Simulation summary

SG4 predicts that a neutral O interstitial (O<sub>i</sub>) in La<sub>2</sub>Ni [C2/m] (30 atoms/cell) has an average DOS within approximately ±0.4 eV of the Fermi level of 1.121 states/eV per atom.
BLYP gives W at the Sc position (WSc) in ScHfSb [P4/nmm] (1-in-8 replacement) an average DOS within approximately ±0.4 eV of the Fermi level of 0.809 states/eV per atom.
DFT-r2SCAN predicts that Ta at the vanadium position (Ta<sub>V</sub>) in quadruple perovskite CaPd<sub>3</sub>V<sub>4</sub>O<sub>12</sub> (1-in-8 replacement) has an average DOS within approximately ±0.4 eV of the Fermi level of 0.363 states/eV per atom, a spin polarization ratio near the Fermi energy of 83.65 %, a total magnetization of the cell of 8 μ_B and a highest spin magnetic moment among all atomic sites of 1.093 μ_B.
DFT-r2SCAN gives Ge at the Si position (GeSi) in TiTa<sub>2</sub>Si<sub>2</sub> [P4/mbm] (1-in-12 replacement) an average DOS within approximately ±0.4 eV of the Fermi level of 0.318 states/eV per atom.